Q: What does vdW-DF give for Sn2Si3CGe4 (space group Imm2) (+2% biaxial strain in the (001) plane)?
A: The density of states within about 0.2 eV of the Fermi level is 0.117 states/eV per atom, the energy relative to the unstrained cell is 6.441 meV/atom and the mean in-plane stress, positive in tension is 2.092 GPa.

Q: What does rev-vdW-DF2 give for MoVW2Se8 (space group P2/m)?
A: The density is 7.804 g/cm³, the mean distance to the nearest neighbour is 2.530 Å, the lattice constant a is 5.736 Å, the lattice constant b is 3.310 Å, the lattice constant c is 12.85 Å and the β of the conventional cell is 90.06 °.

Task: estimate the PBEsol result for SnHfCs₄Cl₁₂ (space group R-3m) (-3% (10-10) biaxial strain).
Answer: volume 29.6 Å³ per atom

Task: estimate the PBE result for RhCo (space group P4/mmm) (under an applied pressure of 12 GPa).
Answer: density of states within about 0.2 eV of the Fermi level 1.174 states/eV per atom, spin polarisation near the Fermi level -28.74 % and largest spin moment on one atom 1.792 μB

Task: estimate the r2SCAN result for ordered Ta₀.₅Nb₀.₅P (space group Cm).
Answer: lattice constant a 11.90 Å, lattice constant b 3.331 Å, lattice constant c 6.661 Å, density 8.797 g/cm³, mean distance to the nearest neighbour 2.531 Å and β of the conventional cell 106.2 °

Q: What does PET-OMat-S (machine-learned potential) give for ordered Mg₀.₅Zn₀.₅F₂ (space group I4₁/a) (remark: without LO-TO splitting)?
A: The highest zone-center phonon frequency is 485 cm⁻¹.

Task: estimate the r2SCAN result for SnSi₅Ge₆ (space group P3m1) (+1.5% (0001) biaxial strain).
Answer: energy relative to the unstrained cell 5.610 meV/atom and mean in-plane stress, positive in tension 2.620 GPa

Task: estimate the PBE result for GeBi₂Se₂Te₂ (space group I-4m2) (under an applied pressure of 8 GPa).
Answer: volume 27.7 Å³ per atom

Q: What does PET-OMat-S (machine-learned potential) give for Ga₂AlInAsBi₃ (space group Cm) (+2% uniaxial strain parallel to [010])?
A: The volume is 32.8 Å³ per atom.

Task: estimate the MACE-MPA-0+D3(BJ) (machine-learned potential) result for ordered In₀.₅Ga₀.₅S₀.₅Se₀.₅ (space group R3m) (-3% uniaxial strain parallel to [11-20]).
Answer: volume 25.7 Å³ per atom

Q: What does GW (G0W0@PBEsol) give for wurtzite copper hydride (+1% (10-10) biaxial strain)?
A: The calculated band gap is 0.92 eV.

Task: estimate the GW (G0W0@PBE) result for wurtzite aluminum phosphide (space group P6₃mc).
Answer: calculated band gap 2.81 eV
When AlP (zincblende, F-43m) is measured, the band gap is 2.42 eV (300 K, indirect).

Q: What does EAM (force field) give for Al₃Ag (space group C2/m) (initial symmetry C2/m)?
A: The energy relative to the P-1 structure is 0.00 meV/atom.

Task: estimate the revTPSS result for SrPbTi2O6 (space group Pmm2) (remark: doubtful).
Answer: hole mass (harmonic mean over directions) 0.946 m_e

Q: What does PET-MAD-S 1.6 (machine-learned potential) give for ordered Hf₀.₅Zr₀.₅N (space group Pmma) (-3.6% (010) biaxial strain)?
A: The energy relative to the unstrained cell is 56.31 meV/atom and the mean in-plane stress, positive in tension is -22.56 GPa.

Task: estimate the MACE-MPA-0 (machine-learned potential) result for ThGa2 (space group I41/amd) (+1.6% biaxial strain in the (001) plane).
Answer: lowest optical phonon at the zone centre (negative if imaginary) 54.42 cm⁻¹

Q: What does LDA give for AlBi₂Pd₃Br₂ (space group I-4m2)?
A: The formation energy is -0.53 eV per atom.

Q: What does LDA give for AlMoWTa (space group F-43m)?
A: The volume is 15.4 Å³ per atom.

Q: What does LDA give for Mo₅Ta (space group Cmmm) (+2% (001) biaxial strain) (remark: doubtful: the average over energy may be far from the value at the Fermi level itself, and can even change the other way)?
A: The density of states within about 0.2 eV of the Fermi level is 0.549 states/eV per atom.

Q: What does HSE06 give for GaP (gallium phosphide) (space group P6₃/mmc) (under an applied pressure of 1.5 GPa)?
A: The calculated band gap is 0.71 eV.
When GaP (phase not stated) at ambient pressure is measured, the band gap is 2.26 eV (near room temperature).

Q: What does GFN1-xTB (tight binding) give for AlB₄P₅ (space group Cm) (remark: doubtful)?
A: The mean electron effective mass is 0.50 electron masses.

Q: What does PBEsol give for InBr (indium(I) bromide) (space group Pm-3m)?
A: The shear modulus (Hill average) is 8.93 GPa, the Young's modulus (Hill average) is 24.21 GPa, the elastic constant C11 is 39.14 GPa, the elastic constant C12 is 22.34 GPa and the elastic constant C44 is 9.31 GPa.

Q: What does rev-vdW-DF2 give for GaN (space group P-6m2)?
A: The lowest optical phonon at the zone centre (negative if imaginary) is -83.54 cm⁻¹.

Q: What does GFN1-xTB (tight binding) give for V₅CN₄ (space group I4/m)?
A: The shear modulus (Hill average) is 78.79 GPa, the Young's modulus (Hill average) is 206.1 GPa, the elastic constant C11 is 291.3 GPa, the elastic constant C12 is 130.4 GPa, the elastic constant C13 is 115.5 GPa and the elastic constant C33 is 303.8 GPa.